Simulation summary

| formula | system | theory | remark | result |
|---|---|---|---|---|
| silicon-doped InSb (F-43m) with a dopant concentration of 4.5×10²⁰ atoms/cm³ (3.12% of the indium replaced) | periodic dopant array, charge state q = 0, cell fixed to the undoped r2SCAN+rVV10 lattice, no SOC | r²SCAN | not checked against measurements; the sampled k-points may miss some valleys | Fermi level above the conduction band edge (undoped host with as many electrons in jellium) 0.938 eV |
| P63mc phase of ZnO incorporating 1.2×10²¹ As atoms per cm³ in place of 2.78% of its Zn atoms | neutral dopants repeated periodically, r2SCAN lattice constants of the undoped host, site symmetry m (Cs), SOC neglected | TASK on r2SCAN geometries | not checked against measurements; another form is close in energy, and other methods may prefer it | Fermi level above the conduction band edge (undoped host with as many electrons in jellium) 1.150 eV |
| BP (F-43m) with Se on 1.56% of the P sites (6.7×10²⁰ cm⁻³) | periodic array of neutral dopants, at the undoped r2SCAN lattice, no spin-orbit coupling | r²SCAN | not checked against measurements | Fermi level above the conduction band edge 0.187 eV |
| MgZnO2 (Pmc2₁) with Ga replacing 3.12% of the Zn atoms, a dopant density of 6.6×10²⁰ cm⁻³ | ordered-alloy model without spin-orbit coupling, periodic arrangement of neutral dopant atoms, undoped bulk r2SCAN cell dimensions | LAK on r2SCAN geometries | not checked against measurements | Fermi level above the conduction band edge (undoped host with as many electrons in rigid bands) 0.740 eV; density of states at the Fermi level (undoped host with as many electrons in rigid bands) 1.6e+21 per eV per cm³ |
| cubic SrTiO3 (Pm-3m) with H/(H+O) = 1.23% (6.2×10²⁰ cm⁻³) | neutral dopants in a periodic supercell, undoped r2SCAN lattice parameters, without SOC | r²SCAN | not checked against measurements | Fermi level above the conduction band edge 0.108 eV |
| substitutionally Mo-doped MgZnO2 (Pmc21, 6.25% of Mg sites, 1.3×10²¹ cm⁻³) | ordered alloy, periodic array of neutral dopants, at the undoped r2SCAN lattice, site symmetry 1, no spin-orbit coupling | HSE06 on r2SCAN geometries | not checked against measurements; another form is close in energy, and other methods may prefer it | Fermi level above the conduction band edge (undoped host with as many electrons in rigid bands) 1.103 eV; density of states at the Fermi level (undoped host with as many electrons in rigid bands) 2.2e+21 per eV per cm³ |
| bromine-doped ZnTe (F-43m) with a dopant concentration of 5.6×10²⁰ atoms/cm³ (3.12% of the tellurium replaced) | periodic dopant array, charge state q = 0, cell fixed to the undoped r2SCAN+rVV10 lattice, no SOC | LAK on r2SCAN geometries | not checked against measurements; the sampled k-points may miss some valleys | Fermi level above the conduction band edge (undoped host with as many electrons in jellium) 0.482 eV |
| α-Ga2O3 in space group R-3c with Si on 1.56% of its Ga sites, N(Si) = 6.5×10²⁰ cm⁻³ | neutral dopants in a periodic supercell, undoped r2SCAN lattice parameters, without SOC | LAK on r2SCAN geometries | not checked against measurements | Fermi level above the conduction band edge (undoped host with as many electrons in jellium) 0.865 eV |
| oxygen-doped P6₃mc InN with 2.78% substitution on the nitrogen sublattice (8.9×10²⁰ dopant atoms/cm³) | neutral dopants in a periodic supercell, undoped r2SCAN lattice parameters, without SOC | HSE06 on r2SCAN geometries | not checked against measurements | Fermi level above the conduction band edge (undoped host with as many electrons in jellium) 1.596 eV |
| Sb_Zn-doped Zn2SnO4 (P4122) at 3.12% Zn-site occupancy, 7.7×10²⁰ cm⁻³ | periodically repeated neutral dopants, site with 4 O neighbors and point symmetry 2, r2SCAN lattice constants of the pristine host, no SOC | TASK on r2SCAN geometries | not checked against measurements | Fermi level above the conduction band edge (undoped host with as many electrons in jellium) 0.893 eV |
| Bi-substituted diamond (Fd-3m, Bi/(Bi+C) = 1.56%, Bi content 2.8×10²¹ cm⁻³) | neutral dopants in a periodic supercell, undoped r2SCAN lattice parameters, without SOC | HSE06 on r2SCAN geometries | not checked against measurements | Fermi level above the conduction band edge (undoped host with as many electrons in rigid bands) 0.431 eV; density of states at the Fermi level (undoped host with as many electrons in rigid bands) 1e+22 per eV per cm³ |
| γ-InSe (R3m) with Cl on 3.12% of the Se sites (5.3×10²⁰ cm⁻³) | bulk layered crystal, periodic array of neutral dopants, site beside 3 In (in its layer's upper half, along z), at the undoped r2SCAN+rVV10 lattice, no spin-orbit coupling | TASK on r2SCAN+rVV10 geometries | not checked against measurements | Fermi level above the conduction band edge (undoped host with as many electrons in rigid bands) 0.687 eV; density of states at the Fermi level (undoped host with as many electrons in rigid bands) 4.5e+21 per eV per cm³ |
| Zn2SnO4 (P4122) with W replacing 6.25% of the Zn atoms, i.e. 1.5×10²¹ W atoms per cm³ | periodically repeated neutral dopants, site with 6 O neighbors and point symmetry 2, r2SCAN lattice constants of the pristine host, no SOC | LAK on r2SCAN geometries | not checked against measurements | Fermi level above the conduction band edge 1.381 eV |
| selenium-doped BAs (F-43m) with a dopant concentration of 5.7×10²⁰ atoms/cm³ (1.56% of the arsenic replaced) | neutral dopants in a periodic supercell, undoped r2SCAN lattice parameters, without SOC | TASK on r2SCAN geometries | not checked against measurements | Fermi level above the conduction band edge (undoped host with as many electrons in jellium) 0.205 eV |
| crystalline InGaZnO4 (R3m) at a substitutional Y doping level of 1.4×10²¹/cm³ (Zn-site fraction 11.1%) | layered Ga/Zn ordering, periodically repeated neutral impurities, r2SCAN lattice of the pure host crystal, spin-orbit coupling not included | TASK on r2SCAN geometries | not checked against measurements | Fermi level above the conduction band edge (undoped host with as many electrons in jellium) 1.262 eV |
| substitutionally F-doped MgZnO2 (Pmc21, 6.25% of O sites, 2.6×10²¹ cm⁻³) | ordered alloy, periodic array of neutral dopants, site beside 2 Mg and 2 Zn, at the undoped r2SCAN lattice, site symmetry m, no spin-orbit coupling | r²SCAN | not checked against measurements; another form is close in energy, and other methods may prefer it | Fermi level above the conduction band edge (undoped host with as many electrons in jellium) 1.576 eV |
| P63mc phase of GaN incorporating 1.2×10²¹ Zr atoms per cm³ in place of 2.78% of its Ga atoms | neutral dopants in a periodic supercell, undoped r2SCAN lattice parameters, without SOC | r²SCAN | not checked against measurements | Fermi level above the conduction band edge 1.296 eV |
| iodine-doped ZnTe (F-43m) with a dopant concentration of 2.8×10²⁰ atoms/cm³ (1.56% of the tellurium replaced) | periodic dopant array, charge state q = 0, cell fixed to the undoped r2SCAN+rVV10 lattice, no SOC | r²SCAN | not checked against measurements; the sampled k-points may miss some valleys | Fermi level above the conduction band edge (undoped host with as many electrons in jellium) 0.485 eV |
| lanthanum-doped P6₃mc ZnO with 1.39% substitution on the zinc sublattice (5.9×10²⁰ dopant atoms/cm³) | neutral dopants in a periodic supercell, undoped r2SCAN lattice parameters, without SOC | TASK on r2SCAN geometries | not checked against measurements | Fermi level above the conduction band edge (undoped host with as many electrons in rigid bands) 0.789 eV; density of states at the Fermi level (undoped host with as many electrons in rigid bands) 1.4e+21 per eV per cm³ |
| InGaZnO4 (R3m) with Ge on 4% of the Ga sites (4.9×10²⁰ cm⁻³) | crystal with Ga and Zn in separate layers, periodic array of neutral dopants, at the undoped r2SCAN lattice, no spin-orbit coupling | TASK on r2SCAN geometries | not checked against measurements | Fermi level above the conduction band edge 0.715 eV |
| selenium-doped InSb (F-43m) with a dopant concentration of 2.3×10²⁰ atoms/cm³ (1.56% of the antimony replaced) | periodic dopant array, charge state q = 0, cell fixed to the undoped r2SCAN+rVV10 lattice, no SOC | LAK on r2SCAN geometries | not checked against measurements | Fermi level above the conduction band edge (undoped host with as many electrons in rigid bands) 0.763 eV; density of states at the Fermi level (undoped host with as many electrons in rigid bands) 1.9e+21 per eV per cm³ |
| tin-doped AlAs (F-43m) with a dopant concentration of 3.4×10²⁰ atoms/cm³ (1.56% of the aluminum replaced) | neutral dopants in a periodic supercell, undoped r2SCAN lattice parameters, without SOC | TASK on r2SCAN geometries | not checked against measurements; dopant states pin the Fermi level, so the carrier count is an estimate | Fermi level above the conduction band edge 0.086 eV |
| Ta_Sn-doped Zn2SnO4 (P4122) at 6.25% Sn-site occupancy, 7.7×10²⁰ cm⁻³ | neutral dopants in a periodic supercell, undoped r2SCAN lattice parameters, without SOC | r²SCAN | not checked against measurements | Fermi level above the conduction band edge (undoped host with as many electrons in rigid bands) 0.966 eV; density of states at the Fermi level (undoped host with as many electrons in rigid bands) 1.5e+21 per eV per cm³ |
| InAlP2:Si (P-4m2, [Si] = 6.8×10²⁰ cm⁻³, 6.25% of In sites) | ordered-alloy model without spin-orbit coupling, periodic arrangement of neutral dopant atoms, undoped bulk r2SCAN cell dimensions | TASK on r2SCAN geometries | not checked against measurements | Fermi level above the conduction band edge (undoped host with as many electrons in rigid bands) 0.159 eV; density of states at the Fermi level (undoped host with as many electrons in rigid bands) 4.7e+21 per eV per cm³ |
| MgZnO2 (Pmc2₁) with Ce replacing 3.12% of the Zn atoms, a dopant density of 6.6×10²⁰ cm⁻³ | ordered-alloy model without spin-orbit coupling, periodic arrangement of neutral dopant atoms, undoped bulk r2SCAN cell dimensions | TASK on r2SCAN geometries | not checked against measurements | Fermi level above the conduction band edge (undoped host with as many electrons in jellium) 0.691 eV |
| bulk GaP (F-43m) in which Se substitutes for 6.25% of the P (N_Se = 1.5×10²¹ cm⁻³) | neutral dopants in a periodic supercell, undoped r2SCAN lattice parameters, without SOC | r²SCAN | not checked against measurements | Fermi level above the conduction band edge (undoped host with as many electrons in rigid bands) 0.309 eV; density of states at the Fermi level (undoped host with as many electrons in rigid bands) 9.7e+21 per eV per cm³ |